First-principles data

DFT (r2SCAN) gives intermetallic Mo2IrPt5 [Amm2] a lattice constant a of 4.586 angstrom, a unit-cell edge length b of 5.500 angstrom, a length of lattice vector c of 9.615 angstrom, a mass per unit volume of 18.62 g/cm3, a nearest-neighbor distance averaged over all atoms of 2.706 angstrom and a min. Mo–1NN distance of 2.739 angstrom.